When the (111) surface plane of Ho2MgTiO6 (space group P2_1/c, #14) is calculated with DFT-r2SCAN, the E_surf is 1.4 J/m².
We ran DFT-r2SCAN on the (0001) surface plane of Pd2CuGa6 (space group P-3m1, #164) and found that its E_surf is 1.0 J/m².
We ran DFT-r2SCAN on the (112) surface plane of ZrTi2Ga5 (space group I4/mmm, #139) and found that its E_surf is 1.6 J/m².
We ran DFT-r2SCAN on the (130) surface plane of Hf3ZnN (space group Cmcm, #63) and found that its E_surf is 2.0 J/m².
We ran DFT-r2SCAN on the (001) surface of Zr4PdSi (space group P4/mcc) and found that its E_surf is 1.9 J/m².
When the (201) surface plane of YScO2(O2) (space group Cm, #8) is calculated with DFT-r2SCAN, the E_surf is 1.0 J/m².
When the (11-2) surface plane of Ca2PdGa3 (space group Cm, #8) is calculated with DFT-r2SCAN, the E_surf is 1.0 J/m².
We ran DFT-r2SCAN on the (010) surface plane of SrMg5Al2 (space group Immm, #71) and found that its E_surf is 0.7 J/m².
We ran DFT-r2SCAN on the (0001) surface plane of rhombohedral erbium oxide fluoride and found that its E_surf is 0.5 J/m².
When the (100) surface plane of Ca8Mg8(AsO4)7(PO4)F8 (space group C2, #5) is calculated with DFT-r2SCAN, the E_surf is 1.1 J/m².
We ran DFT-r2SCAN on the (10-17) surface plane of Bi3InS6 (space group R3m, #160) and found that its E_surf is 0.3 J/m².
We ran DFT-r2SCAN on the (11-26) surface plane of MgHfO3 (magnesium hafnate) (space group R3c, #161) and found that its E_surf is 1.9 J/m².